First-principles data

Compound  Symmetry  System  Functional  Remark  Result  observed
tetragonal Ti3Sb  I4/mmm  -  HSE06  -  density of states N(E) averaged over approximately E_F ± 0.4 eV 0.640 states/eV per atom; near-E_F spin polarization 16.62 %; largest local spin magnetic moment μ_spin 1.026 μB  -
monoclinic CaSrBa2  Cm  Hf substituting for Ca (Hf_Ca), 1/9 substitution  rev-vdW-DF2  doubtful: it includes the strain energy of another functional's geometry  energy of substitution 2.80 eV  -
cubic InTi3  Pm-3m  (111) slab, slab thickness = 9.5 Å  PET-OMAD-S (machine-learned potential)  -  E_surf 1.64 J m-2  -
trigonal LaSrNaBr6  P3  neutral Br monovacancy (V_Br) (next to 8 Br, 2 La, 1 Na and 1 Sr), 27 atoms/cell  PBEsol  -  cell spin magnetic moment 1 μB; largest local spin magnetic moment μ_spin 0.213 μB  -
tetragonal Cu2AgPSe4  I-42m  (100) slab, slab thickness = 5.7 Å  r²SCAN  -  EA 3.73 eV  -
orthorhombic Ge2Si  Pmm2  neutral Ge monovacancy (V_Ge) (site 5 of 8), 48-site supercell, μ_Si at the Si-rich limit  BEEF-vdW  doubtful: it includes the strain energy of another functional's geometry  E_f 2.56 eV  -
monoclinic ScLa3N2O3  Cm  -  PBEsol  doubtful  harmonic mean of the directional hole effective masses 2.836 m0  -
tetragonal MoW5  P4/mmm  (110) slab, slab thickness = 4.5 Å  r2SCAN+SOC  -  work function φ 4.63 eV  -
hexagonal Ir3V  P63/mmc  -  vdW-DF-cx  -  density of states N(E) averaged over approximately E_F ± 0.2 eV 0.409 states/eV per atom  -
trigonal HgCdSSe  P3m1  -  Stillinger-Weber (force field)  -  bulk modulus B 57 GPa  -
tetragonal NiRuW2  I4/mmm  -  HSE06  -  computed E_gap 0.00 eV  -
tetragonal Al2CoIr  P4/mmm  (110) slab, slab thickness = 4.1 Å  PBEsol  -  computed E_gap 0.00 eV  -
BaTa2O6  P-31m  (11-20) surface, 8.0 Å film  HSE06  -  computed E_gap 5.48 eV  bulk BaTa2O6 (orthorhombic): band gap = 4.1 eV
monoclinic GaScN2  Cm  (010) slab, slab thickness = 8.4 Å  HSE06  -  E_surf 1.44 J m-2  -
Lu4Hf3O12  P-1  (001) surface, 12.4 Å film  r²SCAN  -  computed E_gap 3.76 eV  -
hexagonal GaYO3  P63cm  Re substituting for Ga (Re_Ga), 1/6 substitution  PBE0  doubtful: the moment doesn't fit the electron count, so bands are partly filled on this k-mesh  computed maximum bandgap in the neighbourhood of the Fermi energy 1.809 eV; computed energy of the lowest unoccupied state relative to the highest occupied state 0.000 eV; cell spin magnetic moment 3 μB; largest local spin magnetic moment μ_spin 2.589 μB  -
orthorhombic Mn2LuC2  Fddd  -  r2SCAN+rVV10  -  density of states N(E) averaged over approximately E_F ± 0.4 eV 0.676 states/eV per atom  -
trigonal Zr2ScN3  P-3m1  (10-10) slab, slab thickness = 8.3 Å  SevenNet-0 (machine-learned potential)  -  E_surf 2.52 J m-2  -
orthorhombic Mo3WS2Te6  Pmm2  neutral S antisite on the Te site (S_Te) (site 2 of 3), 24 atoms/cell  r2SCAN+rVV10  -  mean outward relaxation of the nearest neighbours around the defect -0.088 Å; largest host-atom relaxation distance 0.096 Å  -
monoclinic WBaO4  C2/c  Sn substituting for W (Sn_W), 1/4 substitution  r²SCAN  -  unit-cell edge length a 8.182 Å; b-axis length 12.37 Å; lattice parameter c 5.905 Å; average of the 4 shortest interatomic distances from the doping site 2.009 Å; per-atom volume change ΔV/V_0 -1.012 %  -
SnFr2I4  -  slab cut parallel to the (100) plane, approximately 9 Å thick, indexed in the ordered unit cell, with Br on the outermost I sites  HISS  -  computed E_g (direct) 2.100 eV  -
monoclinic Si5Ge3SnC  Cm  -  GFN1-xTB (tight binding)  doubtful: it includes the strain energy of another functional's geometry  enthalpy of mixing ΔH_mix from the Cm end members Si5Ge3Sn2 and Si5Ge3C2 124.5 meV atom⁻¹  -
hexagonal SnMo2TaS8  P-6m2  neutral S monovacancy (V_S) (site 4 of 4), 36 atoms/cell  SCAN+rVV10  -  density of states N(E) averaged over approximately E_F ± 0.4 eV 0.128 states/eV per atom  -
HfSb2  I4/mcm  (101) surface, 11.3 Å film  LDA  doubtful: it includes the strain energy of another functional's geometry  E_surf 1.33 J m-2  -